Calculated properties

Crystal	System	Method	Remark	Energy barrier measured from the adsorbed state [eV]	Relative energy of the transition state (zero = separated reactants) [eV]	Ea,rev (from adsorbed products) [eV]	Maximum uphill energy along the full pathway through desorption, from any state to any later one [eV]
α-cristobalite SiO₂(101) with 4.9 single Si-OH groups per nm²	reaction O-Mn(iPr-amd)* + H2 → O-MnH* + HiPr-amd (co-reactant's ligand exchange; following O-H* + Mn(iPr-amd)2 → O-Mn(iPr-amd)* + HiPr-amd; the grafted Mn is bonded to one O and one OH of the surface; iPr-amd = N,N'-diisopropylacetamidinato), periodic surface cell, 1.63 nm²	r2SCAN+rVV10	this method missed its lab check on barriers; a lower path may exist	1.04	0.96	0.89	1.60